formula	case	functional	remark	isotropic hyperfine coupling constant A_iso of the 115In nucleus with the most spin density, charge state +2 [MHz]
interstitial In near the interface in model 2 of a-SiO2 on a-InGaZnO4	0.6 Å deep in the amorphous SiO2 measured from interface #1, number of O bonds 6 for charge +3 e and 6 for charge +1 e	DFT-HSE06	one site in one model; this method missed its lab check	11344.2